DFT results

compound & space group & system & method & remark & result \\
\hline
amorphous InGaZnO4 with a surface OH density of 6.9 nm⁻² & - & band of the Ga-O stretch of OH bonded to Ga (one mode per cell) at the reacting site after the step O-H* + O-ZnEt* → (O)2Zn* + C2H6 (earlier: ZnEt2 binds at O-H and loses Et as C2H6), 1.2 nm² cell & r2SCAN+rVV10 & not checked against measurements; one small patch, and a learned potential made the glass; the product may have lower forms & infrared intensity (per cell, field normal to the surface) 2.2 km/mol \\
amorphous mixed oxide of indium, gallium and zinc in the atomic proportions 5:1:3 & - & Zn atom (bonded to 4 O; 2.87 Å from the defect) at interstitial H (charge +1; as a hydroxyl; nearest metals In at 2.5 Å, Ga at 2.5 Å, Zn at 2.9 Å, In at 2.9 Å and In at 3.1 Å) & DFT-r2SCAN & such values missed their lab check; a learned potential made the glass; includes a lasting rearrangement of the glass & quadrupole coupling C_Q of ⁶⁷Zn -28.0 MHz; field-gradient asymmetry η 0.55 \\
amorphous mixed oxide of indium, gallium and zinc in the atomic proportions 2:1:3 & - & O atom (neighbours Zn at 1.96 Å (which has 4 O), In at 2.17 Å (6 O), In at 2.20 Å (6 O), In at 2.22 Å (6 O)), defect-free, quenched sample 1, 1 eV broadening, energy scale calibrated to ZnO's measured peak & r2SCAN with a full core hole & not checked against measurements; a learned potential made the glass & peak cross-section of the O K-edge absorption (1st of 3 peaks) 1.20 Mb; peak cross-section of the O K-edge absorption (2nd of 3 peaks) 0.87 Mb; peak cross-section of the O K-edge absorption (3rd of 3 peaks) 0.38 Mb \\
W & Im-3m & substitutional bismuth atom & optB86b-vdW on r2SCAN geometries & not checked against measurements & solution energy (against bulk Bi) 3.75 eV \\
diffusion of the pair of substitutional Zn and a vacancy on Al sites along the Σ3 (112)[1-10] symmetric tilt grain boundary in L12 Al3Sc & - & - & DFT-PBEsol & not checked against measurements & migration barrier (along [1-10]) 0.97 eV; migration barrier (along [11-1]) 0.99 eV; migration barrier in the easiest direction minus the bulk's -0.06 eV; migration barrier in the easiest direction minus the bulk's, plus the segregation energy -0.31 eV \\
wurtzite GaN with 16.7% Zn and 16.7% Si on the cation sublattice & - & (0001) film at -2% biaxial strain, one quasi-random Ga32Zn8Si8N48 cell & HSE06 on r2SCAN+rVV10 geometries & this method missed its lab check & calculated band gap (counting any defect levels) 2.72 eV \\
AlAs & F-43m & Mg on Al's site at the As core of the 30° Shockley partial, Burgers vector 1/6⟨112⟩, line along ⟨110⟩, glide plane (111), core structure: glide set, with its core atoms paired along the line, one defect per 16.1 Å of line & DFT-r2SCAN & - & distance from Mg to its nearest atom (at the core, charge -1) 2.57 Å; Löwdin charge of Mg (at the core, charge -1) 1.44 e; distance of its best site from the core's centre (charge -1) 1.9 Å; excess Voronoi volume of its best site in the clean core (charge -1) 7.8 % \\
amorphous mixed oxide of indium, gallium and zinc in the atomic proportions 1:2:1 & - & Ga atom (with a share of the trapped electrons; neighbours O at 1.90, 1.93, 2.12 and 2.31 Å; nearest metal Ga at 2.70 Å; 1.53 Å from the defect) at an O vacancy (charge 0; the missing O was bonded to 1 In and 2 Ga; nearest metals Ga at 1.5 Å, Ga at 1.6 Å, In at 2.3 Å, Zn at 2.9 Å and Zn at 2.9 Å) & DFT-r2SCAN & such values missed their lab check; a learned potential made the glass & quadrupole coupling C_Q of ⁷¹Ga 24.5 MHz; field-gradient asymmetry η 0.44 \\
H interstitial near the amorphous SiO2/monolayer MoS2 interface & - & 0.4 Å into the monolayer MoS2 from interface 1, bonded to 1 O at charge +1, bonded to 1 H at charge -1 & HSE06+D3(BJ) & one site in one model; includes a wider rearrangement of the stack; the defect moves or rebonds away from this site; its depth differs with its charge; this method missed its lab check & transition level above valence band of monolayer MoS2 (+1/-1) 1.66 eV; transition level below conduction band of monolayer MoS2 (+1/-1) 0.46 eV; transition level above valence band of amorphous SiO2 (+1/-1) 4.36 eV; transition level below conduction band of amorphous SiO2 (+1/-1) 3.11 eV \\
Ge(110), with one H on each top Ge atom & - & etch step (*Ge)GeF3 + H2O(g) → *GeH + GeF3(OH)(g) (H2O breaking the last Ge-Ge back bond; once the site has reacted with 2 HF), 1.36 nm² cell & r2SCAN+rVV10 & its k-points omit Γ, so the gap may be too wide; may include the relief of strain in an etched pit; other bonds change too & highest occupied level of the slab (after the step, with any gaseous product gone, relative to vacuum) -5.01 eV; lowest unoccupied level of the slab (after the step, with any gaseous product gone, relative to vacuum) -2.83 eV \\
β-Si3N4 (0001) with surface densities of 6.0 nm⁻² for OH and 6.0 nm⁻² for NH & - & N atom (in C8H25N4Ti; bonded to 2 C and Ti; one of 3 alike) of reacted Ti(NMe2)4 (turned into C8H25N4Ti (with H from the slab, on O)), coverage 0.67 per nm² & HSE06 ΔSCF on r2SCAN+rVV10 geometries & not checked against measurements; the surface is metastable, as it has a lower form; other products may be lower & core-level N 1s binding-energy shift (relative to N bonded to 2 C and Ti in gaseous Ti(NMe2)4) 0.05 eV \\
reaction SiCl3N(C(CH3)(NCH3))(CH3)* → SiCl2N(C(CH3)(NCH3))(CH3)* + Cl* on Sc/Si-terminated ScSi(010) (axes c < a < b) & - & - & rev-vdW-DF2 & this method missed its lab check; no saddle, as the path falls straight to the products; a reactant or product has no intact minimum & energy of the proposed path's top relative to the gas-phase reactant -1.87 eV \\
interstitial O near the interface of SiO2 with GaN of either polarity & - & 0.2 Å into the GaN from interface 1, the Ga face, (0001), of GaN against SiO2, bonded to 2 Ga + 1 N at charge +2, bonded to 3 Ga at charge -2 & DFT-HSE06 & one site in one model; a metastable level; this method missed its lab check & transition level above valence band of GaN (0/-1) 2.41 eV; transition level below conduction band of GaN (0/-1) 0.80 eV; transition level above valence band of amorphous SiO2 (0/-1) 3.45 eV; transition level below conduction band of amorphous SiO2 (0/-1) 4.02 eV; transition level above valence band of GaN (-1/-2) 2.09 eV; transition level below conduction band of GaN (-1/-2) 1.12 eV \\
single Hf atom adsorbed on Au(111) & - & - & r2SCAN+rVV10 & the adatom is metastable, as it's lower once it enters or rearranges the surface & energy change on exchange with a surface atom -2.527 eV \\
amorphous gallium zinc oxide with an atomic Ga:Zn ratio of 5:1 & - & Ga atom (with a share of the trapped electrons; neighbours O at 1.90, 1.91, 1.97 and 2.34 Å; nearest metal Ga at 2.65 Å; 1.53 Å from the defect) at an O vacancy (charge 0; the missing O was bonded to 3 Ga; nearest metals Ga at 1.5 Å, Ga at 1.6 Å, Ga at 2.2 Å, Ga at 3.1 Å and Zn at 3.5 Å) & HSE06 ΔSCF on r2SCAN geometries & not checked against measurements; a learned potential made the glass & core-level Ga 2p binding-energy shift (relative to its element's mean in the defect-free film) -0.30 eV \\
amorphous indium gallium oxide with an atomic In:Ga ratio of 1:5 & - & O atom (bonded to 3 Ga; 2.85 Å from the defect) at interstitial H (charge -1; as a hydroxyl; nearest metals Ga at 2.2 Å, Ga at 2.4 Å, In at 2.7 Å, In at 3.0 Å and Ga at 3.2 Å) & DFT-r2SCAN & such values missed their lab check; a learned potential made the glass; metals trap two of the electrons, and in HSE06 such forms are almost never as stable as charge +1; includes a lasting rearrangement of the glass & quadrupole coupling C_Q of ¹⁷O 4.75 MHz; field-gradient asymmetry η 0.64 \\
hexagonal GaN & - & sodium interstitial, charge +1 & r2SCAN + T-matrix & not checked against measurements; the defect's scattering is probably a little low; a charged defect's resonance can depend on the cell's size & lowest resonant phonon-scattering frequency (sharp or broad, from the scattering phase shifts) 7.8 THz \\
ZrHfO4 & Cmmm & zirconium-site cerium & r2SCAN with HSE06 band edges & such peaks were too low in GaN; not checked against measurements & emission peak if radiative (hole capture at charge -1) 2.56 eV \\
amorphous mixed oxide of indium, gallium and zinc in the atomic proportions 4:1:1 & - & In atom (bonded to 6 O; 2.58 Å from the defect) at interstitial H (charge -1; as a hydroxyl; nearest metals Zn at 2.3 Å, In at 2.6 Å, In at 2.6 Å, Zn at 2.9 Å and In at 3.0 Å) & LAK on r2SCAN geometries & such values missed their lab check, which had only other elements; a learned potential made the glass; it may ionize in a larger cell; metals trap two of the electrons, and in HSE06 such forms are almost never as stable as charge +1 & quadrupole coupling C_Q of ¹¹⁵In -154 MHz \\
2H-WS2 & P63/mmc & Mo on W's site next to interstitial H, 2H polytype, at the measured lattice, charge -1, atom: Mo with 6 S at 2.37 to 2.73 Å, part of the defect & HSE06 ΔSCF on r2SCAN geometries & such values missed their lab check, which had only other elements & core-level Mo 3d binding-energy shift (relative to Mo on W's site at charge 0) -1.35 eV \\
AlMo3 & Pm-3n & aluminum-site gallium & RPBE on r2SCAN geometries & not checked against measurements & solution energy (against bulk Ga and bulk Al) 0.32 eV \\
zinc-blende GaAs & F-43m & arsenic-site selenium next to the hydrogen interstitial, net spin 0 μB at charge +2 and 1 μB at charge +1, in a metastable form at charge +1 & HISS & one charge is never the lowest (negative U); the pair isn't bound at some charges; such values missed their lab check & relaxation energy (charge +2, from the geometry of charge +1) 0.47 eV; Huang Rhys factor (charge +2, from the geometry of charge +1) 20; effective phonon energy (charge +2, along the +2/+1 configuration coordinate) 23 meV; relaxation energy (charge +1, from the geometry of charge +2) 0.35 eV; Huang Rhys factor (charge +1, from the geometry of charge +2) 19; effective phonon energy (charge +1, along the +2/+1 configuration coordinate) 18 meV \\
bare α-Al2O3(0001) & - & F atom (bonded to Si) of intact adsorbed SiF2, coverage 0.73 per nm² & HSE06 ΔSCF on r2SCAN+rVV10 geometries & its lab check passed, but had no case like this; partly dissociated, with a bond stretched by over 18%; at best metastable, as a reacted form is lower & core-level F 1s binding energy (from the vacuum level of the adsorbate-free surface, calibrated to one measured line) 690.76 eV \\
HfB2 & P6/mmm & hafnium-site bismuth, rich limits set by the pure elements or spontaneous vacancies, ignoring other compounds & PBEsol on r2SCAN geometries & not checked against measurements; may not be converged with the cell's size & solution energy (Hf-rich, Bi from bulk Bi) 8.73 eV; solution energy (B-rich, Bi from bulk Bi) 5.50 eV \\
InGaZnO4 (R3m) doped with hydrogen to 4.9×10²⁰ atoms/cm³ (1% of the oxygen sites) & - & crystal with Ga and Zn in separate layers, periodic array of neutral dopants, site beside 1 Ga and 3 Zn, at the undoped r2SCAN lattice, no spin-orbit coupling & LAK on r2SCAN geometries & not checked against measurements & calculated band gap of the undoped host 1.980 eV \\
amorphous In-Zn oxide (In:Zn = 1:2) & - & Zn atom (bonded to 4 O at 1.95 to 2.02 Å) (the lower in coupling of 2 such), defect-free, quenched sample 7 & r2SCAN with semicore states & such values missed their lab check; a learned potential made the glass & quadrupole coupling C_Q of ⁶⁷Zn -13.2 MHz \\
oxygen interstitial close to the amorphous HfO2/amorphous Al2O3 interface & - & 5.8 Å into the amorphous HfO2 from interface 1, bonded to 3 Hf + 1 O at charge +2, bonded to 4 Hf at charge -2 & DFT-HSE06 & one site in one model & net spin moment (charge state +1) 1 μB; length of the O atom's shortest bond, to O (charge state +1) 1.287 Å; intrinsic atomic orbital (IAO) charge of the O atom (charge state +1) -0.22 e; largest Hirshfeld spin of one atom, on O (charge state +1) 0.52 μB \\
(111)-oriented polar orthorhombic Hf0.5Zr0.5O2 (space group Pca2_1) between short-circuited (0001)-oriented ruthenium electrodes & - & 6 cation planes thick, ordered alloy, hcp Ru strained to fit the film, abrupt single-domain model, polarization counted from cubic fluorite, with Ge in place of all the outermost cations at its top interface, polarized away from the top interface, planes counted from the interface that the polarization points away from & r2SCAN+rVV10 & not checked against measurements & mean cation Bader charge in cation plane 1 2.08 e; mean cation Bader charge in cation plane 2 2.67 e; mean cation Bader charge in cation plane 3 2.67 e; mean cation Bader charge in cation plane 4 2.67 e; mean cation Bader charge in cation plane 5 2.67 e; mean cation Bader charge in cation plane 6 2.53 e \\
h-BN-like bulk AlN (layers kept flat) with 2.08% cation-site Ti and 2.08% anion-site C substitution & - & stress-free, one quasi-random Al47TiCN47 cell & DFT-PBEsol & not checked against measurements & lattice constant a 3.307 Å; lattice constant c 4.152 Å \\
hydroxylated wurtzite ZnO(10-10), with 3.0 terminal OH, 3.0 bridging OH and 3.0 H2O per nm² & - & etch step *Zn + *OH + HF(g) → *Zn-F + H2O(g) (HF turning OH into H2O), 1.34 nm² cell & transition-state theory on r2SCAN+rVV10 & not checked against measurements; the products lie above the transition state & log10 of the rate constant of crossing the barrier in s⁻¹ (from the adsorbed state, 25 °C) 10.4; log10 of the rate constant of crossing the barrier in s⁻¹ (from the adsorbed state, 250 °C) 11.3; log10 of the rate constant of crossing the barrier in s⁻¹ (from the adsorbed state, 600 °C) 11.8 \\
CH3CH2I* → C2H5* + I* on Ru(0001) precovered with 1.3 dmbd nm⁻² & - & 1.59 nm² cell, dmbd: 2,3-dimethylbutadiene & RPBE//rev-vdW-DF2 & further bonds break past the saddle & activation barrier from the adsorbed reactant 0.23 eV; reverse activation barrier from the separately adsorbed products 1.38 eV \\
amorphous mixed oxide of indium, gallium and zinc in the atomic proportions 5:1:6 & - & O atom (bonded to 1 In, 1 Ga and 1 Zn at 1.82 to 2.16 Å), defect-free, quenched sample 6 & r2SCAN with semicore states & such values missed their lab check; a learned potential made the glass & quadrupole coupling C_Q of ¹⁷O 3.10 MHz \\